DFT results

At the r²SCAN level, the Lu-Ag-Ga compound Lu2AgGa3 [#156] shows a magnetic moment per atom of 0.00 μ_B/atom.
According to r2SCAN+rVV10, InTe [Fm-3m] has a magnetic moment per atom of 0.00 μ_B/atom.
At the r²SCAN level, YHSe [#194] shows a magnetic moment per atom of 0.00 μ_B/atom.
At the r²SCAN level, ε-NbN [#194] shows a magnetic moment per atom of 0.00 μ_B/atom.
At the r²SCAN level, Li2Mg5S6 [P42/nmc] shows a magnetic moment per atom of 0.00 μ_B/atom.
At the r²SCAN level, zinc indium tin nitride (ZnIn2SnN4) [#31] shows a magnetic moment per atom of 0.00 μ_B/atom.
According to r²SCAN, Sc5Co2Bi [P4/mmm] has a magnetic moment per atom of 0.37 μ_B/atom.
At the r²SCAN level, DyRu2Si2 [I4/mmm] (remark: 4f moments left out) shows a magnetic moment per atom of 0.00 μ_B/atom.
At the r2SCAN+rVV10 level, Lu6CuSn2 [P-62m] shows a magnetic moment per atom of 0.43 μ_B/atom.
At the r2SCAN+rVV10 level, GaInTeO6 [#102] shows a magnetic moment per atom of 0.00 μ_B/atom.
According to r²SCAN, nickel tantalum nitride (NiTa2N3) [#193] (remark: the magnetic order is undecided) has a magnetic moment per atom of 0.33 μ_B/atom.
According to r²SCAN, ZrAl2Si [I-4m2] has a magnetic moment per atom of 0.00 μ_B/atom.
At the r²SCAN level, inverse spinel Mg2SnO4 [Imma] shows a magnetic moment per atom of 0.00 μ_B/atom.
At the r²SCAN level, thorium cobalt carbide (ThCoC2) [#38] shows a magnetic moment per atom of 0.00 μ_B/atom.
At the r²SCAN level, Ti6AgIn [P4/mmm] shows a magnetic moment per atom of 0.00 μ_B/atom.
According to r2SCAN+rVV10, the Ti-Cu-Sn compound Ti5CuSn3 [#193] has a magnetic moment per atom of 0.26 μ_B/atom.
At the r²SCAN level, Ge2Si2O7 [#4] shows a magnetic moment per atom of 0.00 μ_B/atom.
At the r²SCAN level, the Zr-Nb-Re compound ZrNb3Re4 [#229] shows a magnetic moment per atom of 0.00 μ_B/atom.
At the r²SCAN level, Li4TeO5 [I4/m] shows a magnetic moment per atom of 0.00 μ_B/atom.
According to GGA-PBEsol, OsRe5Ti14ScB18 [#38] has a magnetic moment per atom of 0.00 μ_B/atom.
At the r2SCAN+rVV10 level, In2Cd8Tl3Te5F11 [#115] shows a magnetic moment per atom of 0.00 μ_B/atom.
At the r²SCAN level, Hf7SiO16 [#115] shows a magnetic moment per atom of 0.00 μ_B/atom.
At the r²SCAN level, Tl2Ge2O7 [#14] shows a magnetic moment per atom of 0.00 μ_B/atom.
At the r²SCAN level, hafnium tungsten boride (HfWB3) [#63] shows a magnetic moment per atom of 0.00 μ_B/atom.